Simulation summary

Fe5S4 (I4/m, no. 87) by r²SCAN => DOS within ~0.4 eV of E_F 0.594 states/eV per atom, spin polarization near the Fermi level -34.24 %, maximum zone-centre vibrational frequency of the computational cell 318.4 1/cm, maximum local spin moment 3.293 μ_B
CaZn2AlSi (Imm2, no. 44) by r²SCAN+rVV10 => formation energy per atom -0.37 eV atom⁻¹
Ti2TaGe3 (P2/m) by HSE12+SOC => calculated band gap E_g 0.00 eV
VWS3Se (P3m1, no. 156) by rVV10 => minimum optical phonon frequency ω_min at the Γ point (imaginary modes negative) 24.02 1/cm
thortveitite-type scandium disilicate, +0.5% strain applied along the [001] axis by r²SCAN => minimum optical phonon frequency ω_min at the Γ point (imaginary modes negative) 139.7 1/cm, one-third of the trace of the high-frequency dielectric tensor 3.334, direction-averaged n(0) 1.826; vs experimental value: unstrained Sc2Si2O7 (thortveitite, C2/m): refractive index 1.756 (single crystal, at 589 nm, least principal value)
HfZrAuZn (P4mm, no. 99) by optB88-vdW => volume 19.2 A^3/atom
Ag2SiTeO6 (R3, no. 146) by HSE => formation energy per atom -1.22 eV atom⁻¹
RbNa2TeF (P4/mmm) by DD-r²SCANH => calculated band gap E_g 3.21 eV
CoCu5 (P4/mmm, no. 123) by LDA => calculated band gap E_g 0.00 eV
BaMg2As2O8 (R-3), at 1.5 GPa by GGA-PBEsol => ε_s 10.5
Li4NI (P4/nmm, no. 129) by r²SCAN+D3(BJ) (remark: without LO-TO splitting) => highest Γ-point phonon frequency 729 1/cm
Y3AgZn2 (P-3m1, no. 164) by GGA-PBEsol (remark: without LO-TO splitting) => highest Γ-point phonon frequency 154 1/cm